At the DFT (PBEsol) level, orthorhombic KTb2CuS4 in Cmcm shows a lowest frequency by PBEsol among the optical phonons at the zone's centre and the waves that double the cell of 25 cm⁻¹. At the r2SCAN+rVV10 level, cubic Lu2GeTe4 in Fd-3m shows a net magnetic moment of 0.00 μB per atom. At the DFT (r2SCAN) level, KNa3Cl4 in Pm-3m shows a formation energy of -2.08 eV per atom. According to time-dependent LDA, MoAlB MAB phase in Cmcm has a main peak of electron energy loss by TDDFT of 21.9 eV. At the r2SCAN+rVV10 level, monoclinic BiSbCl2 in C2/m shows a mean electron effective mass of 0.40 electron masses. At the r2SCAN with independent particles and HSE06's gap level, monoclinic NaAuH3 in C2/m shows a limiting solar efficiency of a film 50 nm thick of 12.7 %. At the DFT (r2SCAN) level, ThPtSi in I41md shows a plasma energy in r2SCAN of 3.02 eV, a resistivity at 300 K of a square wire 8 nm wide in r2SCAN of 104.2 μΩ cm, a phonon-limited resistivity at 77 K by Ziman's formula in r2SCAN of 21.69 μΩ cm, a rise of the phonon-limited resistivity with temperature at 300 K in r2SCAN of 0.35 % per K, a Drude lifetime of the electrons at 300 K in r2SCAN of 4.9 fs and a ratio of the highest to the lowest resistivity by direction of 2.46. According to a learned potential, on a structure that the potential relaxed and DFT didn't, trigonal Nb6MoGe3B8 in P3m1 has a volume by a learned potential, on a structure that it relaxed and DFT didn't of 11.57 Å³ per atom, a formation energy by a learned potential, on a structure that it relaxed and DFT didn't of -0.650 eV per atom and an energy above rivals by a learned potential, on a structure that it relaxed and DFT didn't of 34 meV per atom.